First-principles data

With r2SCAN, we obtain for Y substituting for Sr (9-fold site) in Sr4Ti3O10 (space group I4/mmm) (12.5% Y) a lattice parameter along the a axis of 3.908 angstrom, a c-axis lattice parameter of 27.92 angstrom and a lattice volume change on a per-atom basis of -0.651 %.

Calculations on ZrTiSb2 (space group P21) with r2SCAN yield a lattice parameter along the a axis of 5.542 angstrom, a b of 5.553 angstrom, a c-axis lattice parameter of 5.545 angstrom, a crystal density of 7.446 g cm⁻³, a ⟨d_NN⟩ of 2.862 angstrom and a conventional-cell β of 90.34 deg.

Calculations on monoclinic Pd5Te (space group C2/m, no. 12) with r2SCAN yield a lattice parameter along the a axis of 5.723 angstrom, a b of 7.935 angstrom, a c-axis lattice parameter of 8.637 angstrom, a crystal density of 11.25 g cm⁻³, a ⟨d_NN⟩ of 2.619 angstrom and a conventional-cell β of 96.70 deg.

With r2SCAN, we obtain for tetragonal HfTiZn2 (space group P4/mmm, no. 123) a lattice parameter along the a axis of 3.198 angstrom and a c-axis lattice parameter of 6.416 angstrom.

With HSE06, we obtain for orthorhombic Cs2ZrSe3 (space group Cmcm, no. 63) a lattice parameter along the a axis of 13.37 angstrom, a b of 9.564 angstrom and a c-axis lattice parameter of 7.177 angstrom.

With r2SCAN, we obtain for a Li substitutional on Ti (LiTi) (12-fold site) in tetragonal Ti5Se4 (space group I4/m, no. 87) (site fraction 1/15) a lattice parameter along the a axis of 9.622 angstrom, a c-axis lattice parameter of 3.537 angstrom, an average nearest-neighbor distance at the 12-coordinate dopant site of 2.781 angstrom and a lattice volume change on a per-atom basis of -0.045 %.

With PBEsol, we obtain for an Ag substitutional on Pd (AgPd) (next to 12 Pd) in cubic MnPd7 (space group Fm-3m, no. 225) (site fraction 1/28) (remark: not the ground state) a lattice parameter along the a axis of 7.752 angstrom, an average nearest-neighbor distance at the 12-coordinate dopant site of 2.757 angstrom and a lattice volume change on a per-atom basis of 0.402 %.

Calculations on monoclinic Nb2AsP (space group Cm, no. 8) with r2SCAN yield a lattice parameter along the a axis of 12.09 angstrom, a b of 3.392 angstrom, a c-axis lattice parameter of 6.805 angstrom, a crystal density of 7.236 g cm⁻³, a ⟨d_NN⟩ of 2.565 angstrom and a conventional-cell β of 106.4 deg.

Calculations on a Si substitutional on Al (SiAl) (site 5 of 7) in monoclinic GaAl7P7As (space group Cm, no. 8) (doped with 7.14% silicon) with r2SCAN yield a lattice parameter along the a axis of 25.32 angstrom, a b of 3.888 angstrom, a c-axis lattice parameter of 6.727 angstrom, an average nearest-neighbor distance at the 4-coordinate dopant site of 2.315 angstrom and a lattice volume change on a per-atom basis of -0.879 %.

Calculations on tetragonal TiAu2 (space group I4/mmm, no. 139) with r2SCAN yield a lattice parameter along the a axis of 3.434 angstrom and a c-axis lattice parameter of 8.584 angstrom. When TiAu2 (I4/mmm) is measured, a = 3.419 Å.

Calculations on SrCa2N2 (space group P-3m1) with r2SCAN yield a lattice parameter along the a axis of 3.973 angstrom and a c-axis lattice parameter of 6.747 angstrom.

Calculations on an Al substitutional on Hg (AlHg) (site 3 of 3) in triclinic BeHg3S4 (space group P1, no. 1) (site fraction 1/12) with r2SCAN yield a lattice parameter along the a axis of 3.999 angstrom, a b of 6.941 angstrom, a c-axis lattice parameter of 6.922 angstrom, an average nearest-neighbor distance at the 4-coordinate dopant site of 2.266 angstrom and a lattice volume change on a per-atom basis of 0.162 %.

Calculations on Ge substituting for P in SrRuP2O8 (space group C2/m) (1 in 6) with r2SCAN yield a lattice parameter along the a axis of 7.994 angstrom, a b of 5.268 angstrom, a c-axis lattice parameter of 7.421 angstrom, an average nearest-neighbor distance at the 4-coordinate dopant site of 1.751 angstrom and a lattice volume change on a per-atom basis of 1.344 %.

With r2SCAN, we obtain for Pd substituting for Co (site 4 of 7) in Co7NiCu4 (space group P3m1) (4.76% Pd) a lattice parameter along the a axis of 2.495 angstrom, a c-axis lattice parameter of 24.61 angstrom, an average nearest-neighbor distance at the 12-coordinate dopant site of 2.527 angstrom and a lattice volume change on a per-atom basis of 1.435 %.

With r2SCAN, we obtain for Al substituting for Ga in Co3GaC (space group Pm-3m) (1 in 7) a lattice parameter along the a axis of 3.694 angstrom, an average nearest-neighbor distance at the 12-coordinate dopant site of 2.604 angstrom and a lattice volume change on a per-atom basis of -0.105 %.

Calculations on an I substitutional on Te (ITe) in cubic Ir2AuTe4 (space group Fd-3m, no. 227) (site fraction 1/32) with r2SCAN yield a lattice parameter along the a axis of 11.27 angstrom, an average nearest-neighbor distance at the 4-coordinate dopant site of 2.814 angstrom and a lattice volume change on a per-atom basis of 0.425 %.

Calculations on an Yb substitutional on Sc (YbSc) in tetragonal Sc2IrO6 (space group P4_2/mnm, no. 136) (site fraction 1/8) with r2SCAN yield a lattice parameter along the a axis of 4.743 angstrom, a c-axis lattice parameter of 9.443 angstrom, an average nearest-neighbor distance at the 6-coordinate dopant site of 2.185 angstrom and a lattice volume change on a per-atom basis of 1.267 %.

Calculations on tetragonal RhNi2Si3 (space group P4/mmm, no. 123) with r2SCAN yield a lattice parameter along the a axis of 2.843 angstrom, a c-axis lattice parameter of 8.604 angstrom, a crystal density of 7.274 g cm⁻³, a ⟨d_NN⟩ of 2.448 angstrom and an average distance between Rh and its 8 nearest neighbours of 2.548 angstrom.

Calculations on a Pt substitutional on Fe (PtFe) in tetragonal Nb2FeRh9 (space group P4/mmm, no. 123) (site fraction 1/4) with PBEsol yield a lattice parameter along the a axis of 3.823 angstrom, a c-axis lattice parameter of 11.45 angstrom, an average nearest-neighbor distance at the 12-coordinate dopant site of 2.702 angstrom and a lattice volume change on a per-atom basis of 0.475 %.

With HSE06, we obtain for rhombohedral AgAlS2 (space group R-3m, no. 166) a lattice parameter along the a axis of 3.540 angstrom and a c-axis lattice parameter of 21.85 angstrom.

With r2SCAN, we obtain for a Ge substitutional on Ga (GeGa) in monoclinic CrGaF4 (space group C2/c, no. 15) (site fraction 1/6) a lattice parameter along the a axis of 12.46 angstrom, a b of 4.923 angstrom, a c-axis lattice parameter of 5.473 angstrom, an average nearest-neighbor distance at the 4-coordinate dopant site of 2.127 angstrom and a lattice volume change on a per-atom basis of 0.561 %.

Calculations on a W substitutional on Mo (WMo) in cubic NbMoCr4 (space group F-43m, no. 216) (site fraction 1/4) with r2SCAN yield a lattice parameter along the a axis of 6.840 angstrom, an average nearest-neighbor distance at the 16-coordinate dopant site of 2.865 angstrom and a lattice volume change on a per-atom basis of -0.045 %.

Calculations on a Ge substitutional on Al (GeAl) (site 3 of 3) in monoclinic ScAlN2 (space group C2/m, no. 12) (site fraction 1/8) with r2SCAN yield a lattice parameter along the a axis of 13.33 angstrom, a b of 3.025 angstrom, a c-axis lattice parameter of 10.09 angstrom, an average nearest-neighbor distance at the 6-coordinate dopant site of 2.085 angstrom and a lattice volume change on a per-atom basis of 0.223 %.

With r2SCAN, we obtain for trigonal CoPbO6At (space group P312, no. 149) a lattice parameter along the a axis of 5.174 angstrom, a c-axis lattice parameter of 5.422 angstrom, a crystal density of 7.556 g cm⁻³, a ⟨d_NN⟩ of 1.977 angstrom and a smallest interatomic separation of 1.890 angstrom.

Calculations on CaMg5Al2 (space group C2/m) with PBEsol (remark: doubtful: a reported test of magnetic order or of stability may not show what is said of it) yield a lattice parameter along the a axis of 9.666 angstrom, a b of 11.36 angstrom and a c-axis lattice parameter of 3.566 angstrom.

Calculations on In substituting for Mg in Mg2TaPd9 (space group P4/mmm) (1 in 8) with r2SCAN yield a lattice parameter along the a axis of 3.930 angstrom, a c-axis lattice parameter of 11.88 angstrom, an average nearest-neighbor distance at the 12-coordinate dopant site of 2.821 angstrom and a lattice volume change on a per-atom basis of 0.449 %.

Calculations on a Te substitutional on S (TeS) in monoclinic Ag2HgSiSSe3 (space group Cm, no. 8) (site fraction 1/4) with r2SCAN (remark: doubtful) yield a lattice parameter along the a axis of 8.255 angstrom.

Calculations on orthorhombic Zr3Ti3Au2 (space group Pmm2, no. 25) with r2SCAN yield a lattice parameter along the a axis of 5.306 angstrom, a b of 5.339 angstrom and a c-axis lattice parameter of 5.292 angstrom.

Calculations on Al7P3As4 (space group R3m) with r2SCAN yield a lattice parameter along the a axis of 3.954 angstrom and a c-axis lattice parameter of 67.82 angstrom.

With r2SCAN, we obtain for a C substitutional on N (CN) (site 2 of 2) in orthorhombic B5N4P (space group Imm2, no. 44) (site fraction 1/20) a lattice parameter along the a axis of 2.660 angstrom, a b of 13.60 angstrom, a c-axis lattice parameter of 3.842 angstrom, an average nearest-neighbor distance at the 4-coordinate dopant site of 1.595 angstrom and a lattice volume change on a per-atom basis of -0.041 %.

With r2SCAN, we obtain for an Ir substitutional on Rh (IrRh) in tetragonal RhCo4Al5 (space group P4/mmm, no. 123) (site fraction 1/4) (remark: doubtful) a lattice parameter along the a axis of 2.878 angstrom, a c-axis lattice parameter of 14.20 angstrom, an average nearest-neighbor distance at the 14-coordinate dopant site of 2.701 angstrom and a lattice volume change on a per-atom basis of 0.798 %.

Calculations on a Pb substitutional on Sn (PbSn) in hexagonal MgZr6Sn (space group P-6m2, no. 187) (site fraction 1/6) with r2SCAN yield a lattice parameter along the a axis of 6.333 angstrom, a c-axis lattice parameter of 5.176 angstrom, an average nearest-neighbor distance at the 12-coordinate dopant site of 3.175 angstrom and a lattice volume change on a per-atom basis of 0.274 %.